Q: What does r2SCAN on r2SCAN+rVV10 geometries give for a C atom (in a molecule with no bond to the surface; bonded to 2 H, N and C; one of 8 alike) of intact adsorbed Hf(NEt2)4 on hydroxylated α-Al2O3(0001) termination with 15.3 μ-OH/nm² (θ = 0.73 nm⁻²)?
A: The Bader charge of C (ground state) is 0.41 e, the Bader charge of C (with the core hole, counting its charge) is -0.74 e, the adsorbate's gain of Bader electrons with the core hole (which overstates the charge transfer) is 0.07 and the range of the initial-state C 1s shifts over the like atoms (highest less lowest) is 0.45 eV.

Task: estimate the r2SCAN on r2SCAN+rVV10 geometries result for a C atom (bonded to 3 H and C; one of 3 alike) of intact adsorbed dicobalt hexacarbonyl tert-butylacetylene on surface-hydroxylated m-ZrO2(-111) (4.5 OH_br/nm²) (θ = 0.75 nm⁻²) (remark: at best metastable, as a reacted form is lower; less sure, as electrons probably drifted into a level that the hole pulls down).
Answer: Bader charge of C (with the core hole, counting its charge) -1.11 e and adsorbate's gain of Bader electrons with the core hole (which overstates the charge transfer) 0.07

Task: estimate the r2SCAN on r2SCAN+rVV10 geometries result for a C atom (in CH3; bonded to 3 H, and to Au of the surface) of the adsorbed product of the step AlMe3 → AlMe2* + Me* on pristine gold (111) substrate (θ = 0.86 nm⁻²) (remark: the real surface's full reconstruction is left out; the product may have lower forms).
Answer: Bader charge of C (ground state) -0.16 e, Bader charge of C (with the core hole, counting its charge) -1.10 e and adsorbate's gain of Bader electrons with the core hole (which overstates the charge transfer) 0.77

Q: What does DFT-r2SCAN give for Ti on Si's site next to a vacancy of C in 4H-SiC in P63mc (4H polytype, charge +2, on the C site with 4 Si at 1.88 to 1.90 Å and the Si site with 4 C at 1.88 to 1.89 Å, atom: C with 3 Si at 1.88 Å and 1 Ti at 2.00 Å, 2.0 Å from the defect) (remark: the vacancy's electrons may be shared out unevenly)?
A: The Bader charge of C (ground state) is -2.43 e and the change in the Bader charge of C (from the perfect crystal) is 0.30 e.

Task: estimate the r2SCAN on r2SCAN+rVV10 geometries result for a C atom (bonded to O and W, and to O of the surface) of intact adsorbed W(CO)6 on bare m-HfO2(-111) surface (θ = 0.76 nm⁻²).
Answer: Bader charge of C (ground state) 1.21 e

Q: What does r2SCAN on r2SCAN+rVV10 geometries give for a C atom (in a molecule with no bond to the surface; bonded to 3 H and C) of intact adsorbed SiMe3(OEt) on Ru(0001), with a quarter layer of O in hcp hollows (2×2) (coverage 0.99 per nm²)?
A: The Bader charge of C (ground state) is 0.02 e, the Bader charge of C (with the core hole, counting its charge) is -1.12 e and the adsorbate's gain of Bader electrons with the core hole (which overstates the charge transfer) is 0.34.

Q: What does r2SCAN on r2SCAN+rVV10 geometries give for a C atom (in C9H17N2Zr; bonded to H, 2 C and Zr; one of 5 alike) of the adsorbed product of the step Ge-H* + ZrCp(NMe2)3 → Ge-Zr(C5H5)(NMe2)2* + HNMe2 on Ge(100)-(2×1) with two H atoms per dimer, one at each end (θ = 0.78 nm⁻²) (remark: the product may have lower forms)?
A: The Bader charge of C (ground state) is -0.24 e, the Bader charge of C (with the core hole, counting its charge) is -1.30 e, the adsorbate's gain of Bader electrons with the core hole (which overstates the charge transfer) is 0.20 and the range of the initial-state C 1s shifts over the like atoms (highest less lowest) is 0.13 eV.

Q: What does r2SCAN on r2SCAN+rVV10 geometries give for a C atom (bonded to O and 2 C) of intact adsorbed hexafluoroacetylacetone (enol) on ZnO(0001) (wurtzite, hydroxylated, 5.6 bridging OH/nm²) (θ = 0.92 nm⁻²) (remark: the slab has an unscreened polarization field; a bond of the surface opens)?
A: The Bader charge of C (ground state) is 0.55 e, the Bader charge of C (with the core hole, counting its charge) is -0.47 e and the adsorbate's gain of Bader electrons with the core hole (which overstates the charge transfer) is 0.25.

Q: What does r2SCAN on r2SCAN+rVV10 geometries give for a C atom (in a molecule with no bond to the surface; bonded to 3 H and C) of intact adsorbed BuOH on trimethylsilylated α-cristobalite SiO2(101) (2.4 OSiMe3/nm², 2.4 OH/nm²) (θ = 0.61 nm⁻²) (remark: one of several forms of this termination)?
A: The Bader charge of C (ground state) is 0.04 e, the Bader charge of C (with the core hole, counting its charge) is -1.11 e and the adsorbate's gain of Bader electrons with the core hole (which overstates the charge transfer) is 0.05.

Q: What does r2SCAN on r2SCAN+rVV10 geometries give for a C atom (in CO; bonded to O, and to 3 Cu of the surface) of the adsorbed product of the step Ni(CO)4 → Ni(CO)3* + CO* on bare Cu(111) (coverage 1.14 per nm²) (remark: the product may have lower forms)?
A: The Bader charge of C (ground state) is 0.74 e, the Bader charge of C (with the core hole, counting its charge) is 0.02 e and the adsorbate's gain of Bader electrons with the core hole (which overstates the charge transfer) is 1.17.

Task: estimate the r2SCAN on r2SCAN+rVV10 geometries result for a C atom (in C4H10Ga; bonded to 3 H and C; one of 2 alike) of the adsorbed product of the step GaEt3 → GaEt2* + Et* on pristine TiN (100) facet (θ = 0.86 nm⁻²) (remark: the product may have lower forms; the hole is probably overscreened in this small cell; a charge-transfer final state, so the main line may lie higher).
Answer: Bader charge of C (with the core hole, counting its charge) -1.08 e and adsorbate's gain of Bader electrons with the core hole (which overstates the charge transfer) 0.67

Q: What does r2SCAN on r2SCAN+rVV10 geometries give for a C atom (in C4H10AlO; bonded to H, O and 2 C) of reacted AlMe2(OiPr) (split into C4H10AlO (on Ge and Si) and CH3 (on Si)) on Si0.5Ge0.5(100)-p(2×2) (clean, asymmetric-dimer model) (θ = 0.82 nm⁻²) (remark: one random arrangement of the alloy; other products may be lower)?
A: The Bader charge of C (ground state) is 0.41 e.

Task: estimate the r2SCAN on r2SCAN+rVV10 geometries result for a C atom (in C8H21N2Si; bonded to 2 H, N and C; C-N 1.49 Å, C-C 1.51 Å) of reacted SiH2(NEt2)2 (split into C8H21N2Si (on W) and H (on W)) on pristine tungsten (110) substrate (θ = 0.67 nm⁻²) (remark: other products may be lower).
Answer: Bader charge of C (ground state) 0.29 e, Bader charge of C (with the core hole, counting its charge) -0.79 e and adsorbate's gain of Bader electrons with the core hole (which overstates the charge transfer) 0.59

Task: estimate the r2SCAN on r2SCAN+rVV10 geometries result for a C atom (bonded to 2 H, N and C) of intact adsorbed (3-dimethylaminopropyl)dimethylindium on OH-terminated amorphous InGaZnO4 (6.9 OH nm⁻²) (θ = 0.86 nm⁻²) (remark: one small patch, and a learned potential made the glass; the surface is metastable, as it has a lower form; partly dissociated, with a bond stretched by over 18%; a bond of the surface opens).
Answer: Bader charge of C (ground state) 0.28 e, Bader charge of C (with the core hole, counting its charge) -0.76 e and adsorbate's gain of Bader electrons with the core hole (which overstates the charge transfer) 0.12

Q: What does r2SCAN on r2SCAN+rVV10 geometries give for a C atom (bonded to 3 H and Al; C-Al 1.95 Å) of intact adsorbed AlMe3 on Si(100)-(2×1), with one F on each dimer atom (coverage 0.85 per nm²) (remark: at best metastable, as a reacted form is lower)?
A: The Bader charge of C (ground state) is -0.75 e, the Bader charge of C (with the core hole, counting its charge) is -1.38 e and the adsorbate's gain of Bader electrons with the core hole (which overstates the charge transfer) is 0.09.

Q: What does r2SCAN on r2SCAN+rVV10 geometries give for a C atom (in CHO2; bonded to H and 2 O) of reacted HCOOH (split into CHO2 (on In) and H (on O)) on uncovered (111) face of In2O3 in its bixbyite form (θ = 0.56 nm⁻²) (remark: other products may be lower; less sure, as electrons probably drifted into a level that the hole pulls down)?
A: The Bader charge of C (with the core hole, counting its charge) is 0.49 e and the adsorbate's gain of Bader electrons with the core hole (which overstates the charge transfer) is 0.31.